compound & space group & system & theory & remark & result \\
\hline
4H-silicon carbide & P63mc & Rh on the Si site (Rh_Si), polytype 4H, site Si_h, q = +1, N_def = 1E20 cm^-3, carrier scattering excluded & PBEsol (partly with r2SCAN force constants) + T-matrix and Boltzmann transport & the same calculation in r2SCAN missed its lab check on dopants that give free carriers; the defect's scattering is probably a little low; from a small supercell, whose images affect the defect strongly & mean defect scattering rate of 2 THz phonons 1.1 ns⁻¹; mean defect scattering rate of 3 THz phonons 13 ns⁻¹; mean defect scattering rate of 4 THz phonons 380 ns⁻¹; mean defect scattering rate of 6 THz phonons 81 ns⁻¹; mean defect scattering rate of 8 THz phonons 70 ns⁻¹; mean defect scattering rate of 12 THz phonons 86 ns⁻¹ \\
monoclinic gallium oxide & - & vacancy on the O sublattice, threefold-coordinated O site with two octahedral Ga neighbors, +2 charge state, free-carrier scattering neglected, defect concentration 1 × 10²⁰ cm⁻³ & HSE06 (partly with r2SCAN force constants) + T-matrix and Boltzmann transport & the same calculation in r2SCAN missed its lab check on dopants that give free carriers; the defect's scattering is probably a little low; a lower structure may have been missed; this charge state may not be the stable one & mean defect scattering rate of 1.5 THz phonons 19 ns⁻¹; mean defect scattering rate of 2 THz phonons 190 ns⁻¹; mean defect scattering rate of 3 THz phonons 140 ns⁻¹; mean defect scattering rate of 4 THz phonons 140 ns⁻¹; mean defect scattering rate of 6 THz phonons 140 ns⁻¹ \\
wurtzite gallium nitride & P63mc & Mo on the Ga site (Mo_Ga), defect charge +3, concentration 1e20 cm⁻³, carrier-phonon scattering not included & PBEsol (partly with r2SCAN force constants) + T-matrix and Boltzmann transport & the same calculation in r2SCAN missed its lab check on dopants that give free carriers; the defect's scattering is probably a little low; from a small supercell, whose images affect the defect strongly & mean defect scattering rate of 1 THz phonons 0.077 ns⁻¹; mean defect scattering rate of 1.5 THz phonons 0.41 ns⁻¹; mean defect scattering rate of 2 THz phonons 1.4 ns⁻¹; mean defect scattering rate of 3 THz phonons 9.0 ns⁻¹; mean defect scattering rate of 4 THz phonons 54 ns⁻¹; mean defect scattering rate of 6 THz phonons 83 ns⁻¹ \\
wurtzite zinc oxide & P63mc & vanadium on the Zn site, defect charge +3, concentration 1e20 cm⁻³, carrier-phonon scattering not included & r2SCAN + T-matrix and Boltzmann transport & this method missed its lab check on dopants that give free carriers; the defect's scattering is probably a little low & mean defect scattering rate of 1.5 THz phonons 4.7 ns⁻¹; mean defect scattering rate of 2 THz phonons 22 ns⁻¹; mean defect scattering rate of 3 THz phonons 130 ns⁻¹; mean defect scattering rate of 4 THz phonons 110 ns⁻¹ \\
C & Fd-3m & Al on C's site, charge -1, no free-carrier scattering, 1e20 defects/cm³ & r2SCAN + T-matrix and Boltzmann transport & this method missed its lab check on dopants that give free carriers & mean defect scattering rate of 4 THz phonons 0.26 ns⁻¹; mean defect scattering rate of 6 THz phonons 1.6 ns⁻¹; mean defect scattering rate of 8 THz phonons 7.4 ns⁻¹; mean defect scattering rate of 12 THz phonons 310 ns⁻¹; mean defect scattering rate of 16 THz phonons 160 ns⁻¹; mean defect scattering rate of 24 THz phonons 100 ns⁻¹ \\
α-alumina & R-3c & vacancy on the O sublattice, neutral charge state, defect density 1×10²⁰ cm⁻³ & r2SCAN + T-matrix and Boltzmann transport & this method missed its lab check; a lower structure may have been missed; this charge state may not be the stable one & mean defect scattering rate of 2 THz phonons 0.25 ns⁻¹; mean defect scattering rate of 3 THz phonons 1.3 ns⁻¹; mean defect scattering rate of 4 THz phonons 4.7 ns⁻¹; mean defect scattering rate of 6 THz phonons 90 ns⁻¹; mean defect scattering rate of 8 THz phonons 80 ns⁻¹; mean defect scattering rate of 12 THz phonons 69 ns⁻¹ \\
wurtzite AlN & P63mc & interstitial Fe, charge +1, 3 unpaired electrons, no free-carrier scattering, 1e20 defects/cm³ & HSE06 (partly with r2SCAN force constants) + T-matrix and Boltzmann transport & the same calculation in r2SCAN missed its lab check on dopants that give free carriers; the defect's scattering is probably a little low; leaves out scattering by the defect's spin or reorientation & mean defect scattering rate of 2 THz phonons 0.79 ns⁻¹; mean defect scattering rate of 3 THz phonons 5.5 ns⁻¹; mean defect scattering rate of 4 THz phonons 32 ns⁻¹; mean defect scattering rate of 6 THz phonons 190 ns⁻¹; mean defect scattering rate of 8 THz phonons 120 ns⁻¹; mean defect scattering rate of 12 THz phonons 140 ns⁻¹ \\